DFT results

[r2SCAN] silicon (Si) (space group Fd-3m), interstitial tungsten atom at a pure-edge Lomer dislocation, Burgers vector 1/2⟨110⟩, line along ⟨110⟩, glide plane (001), core structure: 5/7 ring, one defect per 15.4 Å of line (remark: this method missed its lab check; the crystal between the cell's cores is strongly sheared): dislocation binding energy for a Fermi level 0.21 eV above the valence band maximum, positive if attractive = 1.06 eV, dislocation binding energy for a Fermi level 0.54 eV above the valence band maximum, positive if attractive = 1.06 eV